Formula & Method & Remark & Defect formation energy (DFE) [eV] \\
\hline
F at a three-coordinated site next to Al in the polar phase of HfO$_2$ (Δμ(O) = −3.9 eV) & VASP (PBEsol, Makov-Payne) & Fermi level 2 eV below the conduction edge & -0.112 \\